Crystal & Space group & Method & Remark & Energy of mixing from HfZr3O8 and HfSn3O8 in the P-42m structure [meV/atom] \\
\hline
HfZrSn2O8 & P222 & SevenNet-0 (machine-learned potential) & doubtful: the cell and its end members may not have kept one structure & -7.133 \\